First-principles data

| Compound | Space group | System | Functional | Remark | Result |
|---|---|---|---|---|---|
| LuNi3B2 | P6/mmm | - | DFT-r2SCAN | - | formation energy -0.50 eV per atom |
| SnSe | Pnma | - | the study of doping limits (r²SCAN+rVV10, against HSE06's band edges) | - | n-type doping limit below the conduction-band bottom 0.16 eV |
| Ca2Ge | P-62m | - | DFT-r2SCAN | - | formation energy -0.68 eV per atom |
| CeGaO3 | Pnma | - | DFT-r2SCAN | - | formation energy -2.92 eV per atom |
| rhombohedral Tm2(CN2)3 | - | - | DFT-HSE06 | - | density 4.45 g/cm³; energy above competing phases -149 meV/atom |
| Pb8Cr7OsO32 | P1 | - | DFT-r2SCAN | - | calculated band gap 0.77 eV |
| BaGa2Si2Se8 | P422 | - | r²SCAN+rVV10 | - | net magnetic moment 0.00 μB per atom |
| MoMnCo2 | Fm-3m | - | DFT-r2SCAN | - | formation energy -0.07 eV per atom |
| Mg2Zn | Ibam | - | DFT-r2SCAN | - | net magnetic moment 0.00 μB per atom |
| CoGa5O9 | P-3 | - | DFT-HSE06 | - | calculated least direct gap 4.39 eV |
| HfIrSi | Pnma | - | DFT-r2SCAN | - | root-mean-square Fermi velocity 2.85 10⁵ m/s; plasma frequency along a 2.50 eV; plasma frequency along b 2.77 eV; plasma frequency along c 3.11 eV |
| (11-22)-oriented HoGa2 surface | P6/mmm | - | DFT-r2SCAN | - | work function 4.08 eV |
| LaCoSn2 | Cmcm | (131) surface | DFT-r2SCAN | - | adsorption energy of whole NH3 in r2SCAN -0.92 eV |
| ThZnAsN | P63mc | - | DFT-r2SCAN | - | volume 19.3 Å³ per atom |
| Li2Ni5O6 | P-3m1 | - | r²SCAN+U+rVV10, with faces that a learned potential relaxed and DFT didn't | - | formation energy of a 5 nm particle, from slabs that a learned potential relaxed and DFT didn't -1.317 eV per atom |
| Li2HoYTe4 | P2/m | - | DFT-r2SCAN | - | density 5.62 g/cm³; energy above competing phases 37 meV/atom |
| KMnO2 | Cmcm | - | r²SCAN+U | - | net magnetic moment 0.00 μB per atom |
| Y12AgNb3O28 | P2 | - | DFT-HSE06 | - | net magnetic moment 0.00 μB per atom |
| Cu7Se4 | I41/amd | - | DFT-r2SCAN | - | volume 16.7 Å³ per atom |
| (010)-oriented HgZn3S4 surface | Pmn21 | - | DFT-r2SCAN | - | surface energy 0.38 J/m² |
| ZnBeGe2N4 | I-4 | - | DFT-r2SCAN | - | formation energy -0.47 eV per atom |
| CsZr3N4 | R-3m | - | r²SCAN+rVV10 | - | shear modulus 91 GPa; Young's modulus 229 GPa |
| K4SiSe2S2 | P21212 | - | DFT-HSE06 | - | calculated least direct gap 3.53 eV; calculated band gap with spin-orbit coupling 3.50 eV |
| Dy5Cr(BO3)6 | P-3 | - | DFT-r2SCAN | 4f moments left out; the magnetic order is undecided | net magnetic moment 0.10 μB per atom |
| BaIrAs2 | C2/m | - | DFT-r2SCAN | - | shear modulus 30 GPa; Young's modulus 79 GPa |
| Y4Zr3Nb4C8 | C2/m | - | DFT-r2SCAN | - | shear modulus 80 GPa; Young's modulus 199 GPa |
| Cu16Zn7InSn8PTe7Se24 | Cm | - | HSEsol | - | formation energy -0.45 eV per atom |
| ZnInGa2As3Te | Pc | - | r²SCAN+rVV10 | - | net magnetic moment 0.00 μB per atom |
| LuScCu4 | F-43m | - | DFT-r2SCAN | - | shear modulus 45 GPa; Young's modulus 118 GPa |
| Ta2WSiTe6 | Pnma | - | r²SCAN+rVV10 | - | density 8.65 g/cm³; energy above competing phases 14 meV/atom; cohesive energy 4.83 eV/atom |
| KNaLa2V2O8 | P4mm | - | DFT-r2SCAN | - | formation energy -2.95 eV per atom |
| CsLuScThTe2 | P4mm | - | DFT-r2SCAN | - | calculated band gap 0.00 eV |